First-principles data

## RbPtF6 in R-3m
OFR2 results
calculated band gap: 0.00 eV

## dihafnium nitride (Hf2N) in Pnnm, (0 0 1) slab, film 9.6 angstroms in thickness
r2SCAN+D3(BJ)-ATM results
E_surf: 2.75 J m-2

## BaInCrF6 in P3m1, indium-site cadmium (Cd_In), substitution level 1/6
r2SCAN+rVV10 results
total spin moment per cell: 19 μ_B
largest single-site spin moment (m_max): 2.542 μ_B

## (0 1 0)-oriented ordered ZnS0.25Se0.75 surface in Cm, film 5.9 angstroms in thickness
BEEF-vdW results
remark: doubtful: it includes the strain energy of another functional's geometry
E_surf: 0.41 J m-2